{"formula": "Sb2TiAlO6", "sg": "Pmm2", "xc": "DFT-PBEsol", "density of states within about 0.2 eV of the Fermi level [states/eV per atom]": 0.199, "spin polarisation near the Fermi level [%]": 52.65, "largest spin moment on one atom [μB]": 0.514}
{"formula": "HfSiTe", "sg": "P4/nmm", "case": "-3% uniaxial strain along [110]", "xc": "PBE+D3(BJ)", "density of states within about 0.2 eV of the Fermi level [states/eV per atom]": 0.206, "energy relative to the unstrained cell [meV/atom]": 11.68, "uniaxial stress, positive in tension [GPa]": -6.016}
{"formula": "orthorhombic Cu2Mn2GeSb", "sg": "Pmm2", "xc": "DFT-PBEsol", "density of states within about 0.2 eV of the Fermi level [states/eV per atom]": 0.618, "spin polarisation near the Fermi level [%]": -3.92, "largest spin moment on one atom [μB]": 3.011}
{"formula": "trigonal Al3Pt2", "sg": "P-3m1", "case": "-2.4% (0001) biaxial strain, out-of-plane dimension fixed", "xc": "DFT-PBEsol", "density of states within about 0.2 eV of the Fermi level [states/eV per atom]": 0.165, "energy relative to the unstrained cell [meV/atom]": 23.02, "mean in-plane stress, positive in tension [GPa]": -10.15}
{"formula": "orthorhombic Ni2Pt4Ge2Si", "sg": "Amm2", "case": "under biaxial strain of -1% in the (001) plane", "xc": "DFT-PBE", "density of states within about 0.2 eV of the Fermi level [states/eV per atom]": 0.234}
{"formula": "orthorhombic Mo5Nb", "sg": "Cmmm", "xc": "DFT (LDA)", "density of states within about 0.2 eV of the Fermi level [states/eV per atom]": 0.553}
{"formula": "orthorhombic MoZrSiGe", "sg": "Pmmm", "xc": "DFT (LDA)", "density of states within about 0.2 eV of the Fermi level [states/eV per atom]": 0.577, "mean Fermi velocity [10⁵ m/s]": 5.307}
{"formula": "Al3N2As", "sg": "P3m1", "case": "on the lattice of Al3N2P", "xc": "DFT (LDA)", "density of states within about 0.2 eV of the Fermi level [states/eV per atom]": 0.166}
{"formula": "monoclinic Pd3PtSiGe3", "sg": "Pm", "xc": "DFT (LDA)", "density of states within about 0.2 eV of the Fermi level [states/eV per atom]": 0.243}
{"formula": "HfZrNbN3", "sg": "I4mm", "xc": "DFT-PBEsol", "density of states within about 0.2 eV of the Fermi level [states/eV per atom]": 0.380}
{"formula": "tetragonal TaBiBa2O6", "sg": "P4/mmm", "case": "under 7.5 GPa", "xc": "revPBE", "remark": "doubtful", "density of states within about 0.2 eV of the Fermi level [states/eV per atom]": 0.109}
{"formula": "orthorhombic PtCoRuSi6", "sg": "Imm2", "case": "+1% (100) biaxial strain, out-of-plane dimension fixed", "xc": "DFT-PBE", "density of states within about 0.2 eV of the Fermi level [states/eV per atom]": 0.386, "energy relative to the unstrained cell [meV/atom]": 3.129, "mean in-plane stress, positive in tension [GPa]": 3.421}
{"formula": "tetragonal Sn2FeNiSm", "sg": "I-4m2", "xc": "DFT-PBEsol", "density of states within about 0.2 eV of the Fermi level [states/eV per atom]": 2.593, "spin polarisation near the Fermi level [%]": 60.89, "largest spin moment on one atom [μB]": 5.436}
{"formula": "anatase IrO2", "xc": "WC", "density of states within about 0.2 eV of the Fermi level [states/eV per atom]": 0.585}
{"formula": "AgCuSn2", "sg": "Pmma", "xc": "LAK", "density of states within about 0.2 eV of the Fermi level [states/eV per atom]": 0.331}
{"formula": "YSnPBr", "sg": "R3m", "case": "on the lattice of LuSnPBr", "xc": "rVV10", "density of states within about 0.2 eV of the Fermi level [states/eV per atom]": 0.957, "mean Fermi velocity [10⁵ m/s]": 1.922}
{"formula": "bcc Pd", "xc": "PBE+rVV10L", "density of states within about 0.2 eV of the Fermi level [states/eV per atom]": 1.312, "mean Fermi velocity [10⁵ m/s]": 4.664}
{"formula": "NbHfS4", "sg": "P2/m", "case": "at 1 GPa", "xc": "PBE+D3(BJ)", "density of states within about 0.2 eV of the Fermi level [states/eV per atom]": 0.369}
{"formula": "hexagonal PdTiGe", "sg": "P-62m", "xc": "DFT-PBE", "density of states within about 0.2 eV of the Fermi level [states/eV per atom]": 0.486}
{"formula": "monoclinic RuW3", "sg": "P2/m", "case": "shear strain of +3.6% between the [010] and [100] directions", "xc": "DFT-PBEsol", "density of states within about 0.2 eV of the Fermi level [states/eV per atom]": 0.868, "mean Fermi velocity [10⁵ m/s]": 4.427, "energy relative to the unstrained cell [meV/atom]": 7.467, "shear stress [GPa]": 4.472}
{"formula": "orthorhombic Sn2Pb2Cu", "sg": "Ccc2", "xc": "DFT (r2SCAN)", "density of states within about 0.2 eV of the Fermi level [states/eV per atom]": 0.497}
{"formula": "tetragonal MoFeNi2", "sg": "P4/mmm", "xc": "DFT-PBE", "density of states within about 0.2 eV of the Fermi level [states/eV per atom]": 0.808, "mean Fermi velocity [10⁵ m/s]": 3.346, "spin polarisation near the Fermi level [%]": -28.11, "largest spin moment on one atom [μB]": 2.664}
{"formula": "hexagonal YSi2", "case": "+3% (0001) biaxial strain, out-of-plane dimension fixed", "xc": "DFT (LDA)", "density of states within about 0.2 eV of the Fermi level [states/eV per atom]": 0.598, "energy relative to the unstrained cell [meV/atom]": 23.14, "mean in-plane stress, positive in tension [GPa]": 6.457}
{"formula": "RbGaCuN2", "sg": "P-4m2", "xc": "PW91", "density of states within about 0.2 eV of the Fermi level [states/eV per atom]": 0.782}